r²SCAN predicts that CsTaF6 (R-3m) has an energy at which optical absorption first reaches 10 per micrometre of 7.255 eV, a R at 589 nm of 4.366 %, an index of refraction n for 589 nm light of 1.528, an extinction coefficient κ (λ = 589 nm) of 0.000, an index of refraction n for 193 nm light of 1.815 and an extinction coefficient κ (λ = 193 nm) of 0.000.
PET-MAD-S 1.6 (machine-learned potential) predicts that BaAu2Al2 (C2/m) (at 0.5 GPa) has an enthalpy difference with respect to the P4/nmm structure of 40.05 meV per atom.
B3PW91 predicts that TiPtS2Se2 (P-3m1) has a calculated electronic band gap of 0.76 eV.
HSE predicts that In2TiFCl4 (P4/mmm) has a largest atomic spin magnetic moment of 0.877 μ_B.
LDA predicts that Fe2WCSn (P4/mmm) (+2% (001) biaxial strain) has a V/N of 12.6 Å³ per atom.
PBEsol+DMFT gives HfNb3O8 (R-3m) (+2% biaxial strain in the (0001) plane) a calculated electronic band gap of 0.00 eV.
LDA predicts that HfZr2Cu (P4/mmm) has an elastic modulus C33 of 168.0 GPa, an elastic modulus C44 of 74.19 GPa, a Poisson's ratio (Voigt–Reuss–Hill average) of 0.330, a polycrystalline longitudinal elastic wave velocity vl of 4.559 km s⁻¹, a transverse sound velocity vt of the polycrystalline aggregate of 2.298 km s⁻¹ and a Debye temperature from elastic constants of 289.7 K.
PBEsol+D3(BJ) predicts that Cs2ZnCdAs2 (P-4m2) (remark: doubtful: it includes the strain energy of another functional's geometry) has a ΔEf of -0.40 eV per atom.
AM05 predicts that Y2Si2O7 (P21/m) has a calculated electronic band gap of 5.35 eV.
MN15-L gives Cu5Ni7 (P3m1) a magnetic moment of 0.36 μ_B/atom.
rMS-RPBEl gives AgTlS2 (R-3m) (remark: doubtful: it includes the strain energy of another functional's geometry) a ΔEf of 0.07 eV per atom.
PBEsol+SOC predicts that Co2GaGe (Fm-3m) has a magnetic moment of 0.29 μ_B/atom.